## m-HfO2, (Cu_i–Ba_Hf) defect complex, charge +1, spin 1, about C1 symmetry, nucleus: Cu with 4 O at 1.90 to 1.93 Å and 2 Hf at 2.55 to 2.56 Å, part of the defect and with the most spin
DD-PBE0 on HSE06 geometries results
remark: not checked against measurements
nuclear quadrupole coupling constant e²qQ/h of ⁶³Cu: 16.8 MHz

## alpha-Al2O3 (R-3c), Ga on Al's site next to interstitial Cu, charge +3, spin 1, about C1 symmetry, nucleus: Cu with 6 O at 1.90 to 1.92 Å and 1 Al at 2.28 Å, part of the defect and with the most spin
PBEsol on HSE06 geometries results
remark: not checked against measurements
nuclear quadrupole coupling constant e²qQ/h of ⁶³Cu: 3.42 MHz

## alpha-quartz SiO2 (P3221, No. 154), (Cu_i–Hf_Si) defect complex, charge +2, spin 1/2, about C1 symmetry, nucleus: Cu with 4 O at 1.89 to 2.24 Å, part of the defect and with the most spin
DD-PBE0 on HSE06 geometries results
remark: not checked against measurements
nuclear quadrupole coupling constant e²qQ/h of ⁶³Cu: -89.7 MHz

## wurtzite ZnO, (Si_Zn–Cu_Zn) defect complex, charge +2, spin 1/2, about C1 symmetry, nucleus: Cu with 3 O at 1.88 to 1.89 Å, part of the defect and with the most spin
r²SCAN on HSE06 geometries results
remark: not checked against measurements
nuclear quadrupole coupling constant e²qQ/h of ⁶³Cu: 56.5 MHz